DFT results

formula, space group, case, method, remark, result
AgAlCd2Te4, No. 121, "substitutional Sb on the Te site (Sb_{Te}), 1 in 16", r2SCAN+D3(BJ), -, theoretical largest energy gap near the Fermi level 1.236 eV; theoretical HOMO-LUMO gap 0.000 eV
Hf2S3Te, -, two-dimensional crystal, BEEF-vdW, doubtful, CBM depth below vacuum 5.09 eV